{"compound": "cubic HfCo₄Ag", "space_group": "No. 216", "system": "Rh dopant on a Co site, 1-in-16 replacement", "method": "AM05", "density of states within about 0.4 eV of the Fermi level [states/eV per atom]": 1.238, "spin polarisation near the Fermi level [%]": -60.84, "largest spin moment on one atom [μB]": 1.364}
{"compound": "Heusler FeCo₂Ge", "system": "Al dopant on a Co site, 1-in-16 replacement", "method": "BEEF-vdW", "density of states within about 0.4 eV of the Fermi level [states/eV per atom]": 1.034, "spin polarisation near the Fermi level [%]": -65.44, "net spin moment of the cell [μB]": 42.73, "largest spin moment on one atom [μB]": 2.872}